Computed values

formula, symmetry, theory, result, lab value
Ta3Pt2, "I4/mmm, tetragonal", r2SCAN, D_calc 18.29 g/cc; energy relative to competing phases 63 meV/atom; atomization energy per atom 7.58 eV/atom; electronic DOS g(EF) 0.68 per eV per atom, -
Th3Ni3Sb4, I-43d, r2SCAN, D_calc 10.14 g/cc; energy relative to competing phases -183 meV/atom; atomization energy per atom 5.17 eV/atom, -
LiLa2FeO6, "R-3, rhombohedral", r²SCAN+U, D_calc 6.43 g/cc; energy relative to competing phases -28 meV/atom, -
SrMnO3 (strontium manganite), "R-3m, rhombohedral", r²SCAN+U, D_calc 5.33 g/cc; energy relative to competing phases 16 meV/atom, -
Pr3Tm2Ru2, "C2/c, monoclinic", r2SCAN, D_calc 8.36 g/cc; energy relative to competing phases 45 meV/atom; electronic DOS g(EF) 0.58 per eV per atom, -
Mg4CrO4N, I4/mmm, r²SCAN+rVV10, D_calc 4.13 g/cc; energy relative to competing phases 56 meV/atom; atomization energy per atom 5.28 eV/atom, -
Gd15CuO24, "R-3, rhombohedral", r2SCAN, D_calc 7.58 g/cc; energy relative to competing phases 49 meV/atom; atomization energy per atom 6.80 eV/atom, -
Cs3Pd3In4Ga, "P-6m2, hexagonal", r²SCAN+rVV10, D_calc 4.57 g/cc; energy relative to competing phases 113 meV/atom; atomization energy per atom 2.98 eV/atom; electronic DOS g(EF) 0.49 per eV per atom, -
defect chalcopyrite cadmium indium selenide, "I-4, tetragonal", r²SCAN+rVV10, D_calc 5.45 g/cc; energy relative to competing phases -25 meV/atom; atomization energy per atom 3.19 eV/atom, density = 5.54 g/cm³ (β)
Ti2WC3, "P-3m1, trigonal", r2SCAN, D_calc 8.59 g/cc; energy relative to competing phases 74 meV/atom; atomization energy per atom 7.37 eV/atom; electronic DOS g(EF) 0.27 per eV per atom, -
MgAl2SiN4, "Pc, monoclinic", r²SCAN+rVV10, D_calc 3.22 g/cc; energy relative to competing phases 27 meV/atom; atomization energy per atom 5.69 eV/atom, -
LuBiS3, "C2/m, monoclinic", r²SCAN+rVV10, D_calc 6.32 g/cc; atomization energy per atom 4.60 eV/atom, -
PdAuTl3, "P3m1, trigonal", r²SCAN+rVV10, D_calc 13.11 g/cc; energy relative to competing phases 80 meV/atom; atomization energy per atom 3.11 eV/atom; electronic DOS g(EF) 0.33 per eV per atom, -
PdPtSb2Se2, "Pca2_1, orthorhombic", r²SCAN+rVV10, D_calc 9.06 g/cc; energy relative to competing phases 47 meV/atom; atomization energy per atom 3.99 eV/atom; electronic DOS g(EF) 0.45 per eV per atom, -
Zr2Pd2CuAu3, "P2_1/m, monoclinic", r2SCAN, D_calc 12.92 g/cc; atomization energy per atom 4.82 eV/atom; electronic DOS g(EF) 0.451 per eV per atom, -
IrOsSbTeSeS, "Pc, monoclinic", r²SCAN+rVV10, D_calc 10.72 g/cc; energy relative to competing phases 91 meV/atom; atomization energy per atom 4.90 eV/atom, -
GaAlO3, "R3c, rhombohedral", r2SCAN, D_calc 5.32 g/cc; energy relative to competing phases 15 meV/atom; atomization energy per atom 5.67 eV/atom, -
EuBe3O4, "P-62c, hexagonal", r2SCAN, D_calc 5.00 g/cc; energy relative to competing phases 25 meV/atom; atomization energy per atom 6.08 eV/atom, -
MgHfAs2, "P-3m1, trigonal", r2SCAN, D_calc 7.13 g/cc; atomization energy per atom 4.44 eV/atom; electronic DOS g(EF) 0.181 per eV per atom, -
BaLuHO2, Imma, r2SCAN, D_calc 7.40 g/cc; energy relative to competing phases 45 meV/atom; atomization energy per atom 5.53 eV/atom, -
Cd3Si2Se6, P-31c, r²SCAN+rVV10, D_calc 5.41 g/cc; energy relative to competing phases 23 meV/atom; atomization energy per atom 3.30 eV/atom, -
Na2ZnSbI, "P4/nmm, tetragonal", r2SCAN, D_calc 4.29 g/cc; energy relative to competing phases 20 meV/atom; atomization energy per atom 2.31 eV/atom; electronic DOS g(EF) 0.07 per eV per atom, -
TlHfO(AsO4), "Pna2_1, orthorhombic", r2SCAN, D_calc 6.76 g/cc; energy relative to competing phases -17 meV/atom; atomization energy per atom 5.43 eV/atom, -
PtAg2F, R3m, r2SCAN, D_calc 12.19 g/cc; energy relative to competing phases 27 meV/atom; electronic DOS g(EF) 0.24 per eV per atom, -
KMgZrF7, "Cmcm, orthorhombic", r2SCAN, D_calc 3.48 g/cc; energy relative to competing phases 16 meV/atom; atomization energy per atom 5.25 eV/atom, -
CeBiMg2Mo6O24, "P2_1, monoclinic", r2SCAN, D_calc 3.63 g/cc; energy relative to competing phases 39 meV/atom; atomization energy per atom 5.54 eV/atom, -
Mg5Bi2Te2, P-4m2, r²SCAN+rVV10, D_calc 4.60 g/cc; energy relative to competing phases 17 meV/atom; atomization energy per atom 2.74 eV/atom, -
HfMo2O8 (hafnium molybdate), "P6_3/m, hexagonal", r2SCAN, D_calc 3.38 g/cc; energy relative to competing phases 35 meV/atom; atomization energy per atom 6.18 eV/atom, -
Yb2ScTaO6, "P-1, triclinic", r2SCAN, D_calc 8.38 g/cc; energy relative to competing phases 60 meV/atom; atomization energy per atom 6.74 eV/atom, -
Y2MgAs2Te, "P4/nmm, tetragonal", r²SCAN+rVV10, D_calc 5.32 g/cc; energy relative to competing phases 33 meV/atom; atomization energy per atom 4.72 eV/atom; electronic DOS g(EF) 0.03 per eV per atom, -
Zr3Ti6SbO20, P2, r2SCAN, D_calc 5.15 g/cc; energy relative to competing phases 26 meV/atom, -
Y2Ge3, "Fmmm, orthorhombic", r2SCAN, D_calc 5.87 g/cc; energy relative to competing phases -8 meV/atom; atomization energy per atom 4.80 eV/atom; electronic DOS g(EF) 0.30 per eV per atom, -